r2SCAN predicts that HgRb2Se4Sn (I-42m, #121) has a density of 5.36 g/cm³, a formation energy with respect to competing phases of -9 meV/atom and a cohesive energy of 2.79 eV/atom.
the RPA on formation and cohesion (on r2SCAN's orbitals) predicts that gamma-TeO2 (P212121) has a RPA atomization energy per atom of 3.47 eV/atom and a RPA-calculated E_form of -1.09 eV/atom. Measurements on TeO2 (P41212) find a cohesive energy of 3.57 eV per atom (heats of formation) and a formation enthalpy of -322.6 kJ/mol, or -1.115 eV/atom (298 K).
r2SCAN+DMFT at 600 K with a fixed double counting, paramagnetic gives Ni10P3Zn (P-3m1, #164) a paramagnetic DMFT band gap of 0.0 eV, a correlation-induced mass enhancement calculated with DMFT of 1.30, a DMFT-calculated electronic heat capacity coefficient per f.u. of 16.8 mJ/(mol K²), a largest instantaneous local magnetic moment along one axis from DMFT of 0.97 Bohr magnetons and a largest long-lived local moment along one axis in paramagnetic DMFT of 0.06 Bohr magnetons.
r2SCAN+U gives FeIrO4 (I41md, #109) an incompressibility of 225 GPa.